First-principles data

We ran LDA on Cu2SSe [P3m1] (-1.5% biaxial strain in the (0001) plane) and found that its strain normal to the (0001) plane is 0.877 %.